## ScY2Na3Te6 (C2/m)
r²SCAN results
r2SCAN gap without the coupling: 1.30 eV

## SnCaTl2Cl6 (R3)
r²SCAN results
r2SCAN gap without the coupling: 3.46 eV

## C18H48Si4Sn (R3)
r²SCAN results
r2SCAN gap without the coupling: 4.72 eV

## Ruddlesden–Popper SnCs2I4
r²SCAN results
r2SCAN gap without the coupling: 0.95 eV